compound, case, theory, remark, total electron impact ionisation cross-section at 70 eV [Å²], total electron impact ionisation cross-section at 100 eV [Å²], total electron impact ionisation cross-section at 200 eV [Å²], total electron impact ionisation cross-section at 500 eV [Å²], total electron impact ionisation cross-section at 1000 eV [Å²]
gaseous SbCl3(SMe2), name: trichloro(dimethyl sulfide)antimony, binary-encounter-Bethe (BEB) theory on Hartree-Fock orbitals with an ωB97M-V threshold, not checked against measurements, 22.5, 21.5, 16.4, 9.37, 5.60
gaseous SnCl2(OMe), name: dichloro(methoxo)tin, binary-encounter-Bethe (BEB) theory on G0W0 levels//ωB97X-D3(BJ), not checked against measurements, 15.4, 14.8, 11.5, 6.62, 3.98
gaseous BHF, name: fluorohydridoboron, binary-encounter-Bethe (BEB) theory on G0W0 levels//ωB97X-D3(BJ), not checked against measurements, 3.32, 3.36, 2.85, 1.78, 1.11
gaseous SbMe2Ph, name: dimethyl(phenyl)antimony, binary-encounter-Bethe (BEB) theory on G0W0 levels//ωB97X-D3(BJ), not checked against measurements, 25.8, 24.6, 18.9, 10.8, 6.49
gaseous SnH3(iPr), name: trihydrido(isopropyl)tin, binary-encounter-Bethe (BEB) theory on G0W0 levels//ωB97X-D3(BJ), not checked against measurements, 14.4, 13.6, 10.3, 5.85, 3.49
gaseous MnS2, name: manganese disulfide, binary-encounter-Bethe (BEB) theory on G0W0 levels//ωB97X-D3(BJ), not checked against measurements; spin-contaminated, 11.4, 10.8, 8.45, 4.98, 3.04
gaseous MoCl4(NEtMe), name: tetrachloro(ethylmethylamido)molybdenum, binary-encounter-Bethe (BEB) theory on G0W0 levels//ωB97X-D3(BJ), not checked against measurements, 30.2, 29.1, 22.6, 13.1, 7.88
gaseous Ni(O2CH), name: (formato)nickel, binary-encounter-Bethe (BEB) theory on G0W0 levels//ωB97X-D3(BJ), not checked against measurements, 9.56, 9.91, 8.95, 6.01, 3.89
gaseous SnCl2(OiPr), name: dichloro(isopropoxo)tin, binary-encounter-Bethe (BEB) theory on G0W0 levels//ωB97X-D3(BJ), not checked against measurements, 20.9, 20.2, 15.7, 9.10, 5.48
gaseous ZnMe(StBu), name: (tert-butanethiolato)(methyl)zinc, binary-encounter-Bethe (BEB) theory on G0W0 levels//ωB97X-D3(BJ), not checked against measurements, 22.0, 21.3, 17.1, 10.3, 6.33
gaseous Se(NEtMe)(OH), name: (ethylmethylamido)(hydroxo)selenium, binary-encounter-Bethe (BEB) theory on G0W0 levels//ωB97X-D3(BJ), not checked against measurements, 17.6, 17.1, 13.5, 7.91, 4.79
gaseous GaMeI2, name: diiodo(methyl)gallium, binary-encounter-Bethe (BEB) theory on G0W0 levels//ωB97X-D3(BJ), not checked against measurements, 17.0, 15.8, 11.9, 6.87, 4.18
gaseous Pd(acac)2, name: bis(acetylacetonato)palladium, binary-encounter-Bethe (BEB) theory on G0W0 levels//ωB97X-D3(BJ), not checked against measurements, 38.6, 38.2, 31.3, 18.8, 11.5
gaseous RhOBr2, name: dibromooxorhodium, binary-encounter-Bethe (BEB) theory on G0W0 levels//ωB97X-D3(BJ), not checked against measurements, 14.7, 14.3, 11.4, 6.76, 4.11
gaseous WOF, name: fluorooxotungsten, binary-encounter-Bethe (BEB) theory on G0W0 levels//ωB97X-D3(BJ), not checked against measurements, 7.74, 7.80, 6.61, 4.11, 2.56
gaseous VO(OiPr), name: isopropoxooxovanadium, binary-encounter-Bethe (BEB) theory on G0W0 levels//ωB97X-D3(BJ), not checked against measurements, 16.3, 16.3, 13.4, 8.16, 5.02